Formula & Space group & System & Functional & Remark & Result \\
\hline
Rh2NiGa3 & P4/mmm & (101) surface, 11.3 Å film & HSE12+SOC & - & calculated band gap 0.00 eV \\
Al$_{9}$CuMo$_{2}$ & No. 149 & neutral copper antisite on the molybdenum site (next to 12 Al), 36-atom cell, from the pure elements & DFT-HSE06 & doubtful: it includes the strain energy of another functional's geometry & defect formation energy 1.57 eV \\